{"formula": "SrMnZr2N4", "sg": "Cmcm, No. 63", "xc": "r2SCAN", "average Bader volume of Sr [Å3]": 16.3, "average Bader volume of Mn [Å3]": 9.6, "average Bader volume of Zr [Å3]": 11.3, "average Bader volume of N [Å3]": 14.5}
{"formula": "MnSc2NpO8", "sg": "Cmmm", "xc": "r²SCAN+U", "3d-projected electron count per Mn site in the occupied bands": 4.7, "Mn 3d-band center vs. VBM (occupied states) [eV]": -4.01, "3d-projected electron count per Sc site in the occupied bands": 1.1, "Sc 3d-band center vs. VBM (occupied states) [eV]": -2.81, "6d-projected electron count per Np site in the occupied bands": 1.6, "Np 6d-band center vs. VBM (occupied states) [eV]": -4.00}
{"formula": "Ce2Pd3Ge5", "sg": "Ibam, No. 72", "xc": "r2SCAN", "volume [Å³ per atom]": 19.2}
{"formula": "Ca2Mg5Zn4", "sg": "Immm", "xc": "r2SCAN", "Fermi-level density of states [per eV per atom]": 0.44}
{"formula": "Rb2VTeSe2", "sg": "C2/m, No. 12", "xc": "r²SCAN+rVV10", "effective electron mass at 20° to the ab-plane normal [m₀]": 1.6, "electron mass 2° off the [10−1] direction [m₀]": 3.2, "effective mass of electrons along the crystallographic b axis [m₀]": 5.3}
{"formula": "Ni2Cu", "sg": "P-3m1, No. 164", "xc": "r2SCAN", "formation energy from the elements [eV/atom]": 0.04}
{"formula": "V3FeRu2", "sg": "Cmmm, No. 65", "xc": "r2SCAN", "volume [Å³ per atom]": 13.0}
{"formula": "La2Al2Ge3", "sg": "C2/m", "xc": "r2SCAN", "modulus of rigidity [GPa]": 37.9, "tensile modulus [GPa]": 96.5, "transverse contraction ratio": 0.27, "mass per unit volume [g cm⁻³]": 5.46, "hydrostatic bulk modulus [GPa]": 70.3, "A_U": 0.65}
{"formula": "Rb2CmF6", "sg": "P-62m, No. 189", "xc": "r2SCAN", "4p-projected electron count per Rb site in the occupied bands": 6.0, "Rb 4p-band center vs. VBM (occupied states) [eV]": -6.98, "number of electrons in occupied 6d states per curium atom": 1.1, "centroid of the occupied Cm 6d PDOS (VBM set to zero) [eV]": -2.63, "number of electrons in occupied 5f states per curium atom": 6.6, "centroid of the occupied Cm 5f PDOS (VBM set to zero) [eV]": -1.35}
{"formula": "MgCr2Ge4O12", "sg": "C2, No. 5", "xc": "r²SCAN+U", "N_v at 300 K [cm⁻³]": 5.8e+20, "energy separation to the next valence band of the same spin [eV]": 0.10, "separation of the valence-band edges of the two spin channels [eV]": 1.10}
{"formula": "Ba2NiIrIn4", "sg": "Amm2", "xc": "r2SCAN", "interband contribution to ε_2 at 3 eV": 11, "interband contribution to ε_2 at 5 eV": 5.5}
{"formula": "LiH6I", "sg": "Immm, No. 71", "xc": "r²SCAN+rVV10", "energy above the ground-state hull [meV atom⁻¹]": 70, "atomization energy per atom [eV/atom]": 2.41, "mass per unit volume [g cm⁻³]": 1.81, "spin-orbit-corrected formation energy per atom [eV/atom]": -0.271}
{"formula": "Sc2Ni2Si", "sg": "Immm, No. 71", "xc": "r2SCAN", "average Bader volume of Sc [Å3]": 11.2, "average Bader volume of Ni [Å3]": 17.3, "average Bader volume of Si [Å3]": 19.4}
{"formula": "Cu2InGaSe4", "sg": "I-4, No. 82", "xc": "r²SCAN shifted to the HSE06 gap", "refractive index perpendicular to the c axis at 589 nm": 3.20, "refractive index n in the crystallographic c direction at λ = 589 nm": 3.15}
{"formula": "MgIn2Te4", "sg": "I-4, No. 82", "xc": "r²SCAN+rVV10", "5s-projected electron count per In site in the occupied bands": 1.1, "In 5s-band center vs. VBM (occupied states) [eV]": -5.74, "5p-projected electron count per In site in the occupied bands": 1.8, "5s-projected electron count per Te site in the occupied bands": 1.8, "Te 5s-band center vs. VBM (occupied states) [eV]": -10.51, "5p-projected electron count per Te site in the occupied bands": 4.6}
{"formula": "C8H8N2Na2O14U", "sg": "P-1, No. 2", "xc": "r²SCAN+U shifted to the HSE06 gap", "589 nm refractive index along an indicatrix axis inclined at 42° to b": 1.58, "real part of the refractive index at 589 nm with the electric field 45° off the a axis": 1.83, "n(589 nm) at 35° from c": 1.88}